When the reaction [C2H5S]* + Ru(tmm)(CO)3 → [C2H5S]Ru(tmm)(CO)2* + CO (Ru(tmm)(CO)3 = tricarbonyl(trimethylenemethane)ruthenium) at a full inhibitor layer of diethyl disulfide (bound by Et2S2 → 2 C2H5S*; 2.8 per nm²) on clean (100)-oriented TiN surface (at a gas pressure of 10 Pa, in a 1.78 nm² simulation cell) is calculated with transition-state theory on optB88-vdW//r²SCAN+rVV10 (remark: not checked against measurements; a higher saddle may lie on the way; from a constrained structure, not a true saddle; with estimated vibrations), the log10 of the reactive sticking coefficient at 250 °C is -25.6.